Simulation summary

Calculations on the sulfur impurity replacing germanium at site 13, surrounded by 3 Ti and 4 Ge, inside the amorphous Ti0.50(Si,Ge)0.50 film contacting Si0.5Ge0.5 (wide sample 7) with PET-MAD (a learned potential, unrelaxed) yield a segregation energy ΔE_seg vs. bulk of -1.33 eV.